{"formula": "OH-terminated α-cristobalite SiO₂(101) with 4.9 single Si-OH groups per nm²", "case": "band of the O-H stretch of OH bonded to Si (one mode per cell) at the reacting site before the step O-SiMe3* + Si2Cl6 → O-Si(SiCl3)Cl2* + SiMe3Cl (earlier: SiMe3(NMe2) binds at O-H and loses NMe2 as HNMe2; SiCl3 = trichlorosilyl), lateral cell size 1.6 nm²", "xc": "DFT-PBEsol", "mean length of the stretching bonds [Å]": 0.975}
{"formula": "hydroxylated monoclinic HfO2(-111), with 2.3 terminal OH and 2.3 bridging OH per nm²", "case": "band of the O-H stretch of hydrogen-bonded OH bonded to two Hf (the 2nd highest in wavenumber of 3 such; one mode per cell) at the reacting site after the step O-H* + TaCl5 → O-TaCl4* + HCl, 1.3 nm² cell", "xc": "rev-vdW-DF2", "remark": "the product may have lower forms", "mean length of the stretching bonds [Å]": 1.001}